Computed values

- AlGaLa2O6 (R-3, #148): vdW-DF3-opt2 (remark: doubtful: the cell and its end members may not have kept one structure) ΔE_mix vs. R-3c LaAlO3 and R-3c LaGaO3 4.014 meV atom⁻¹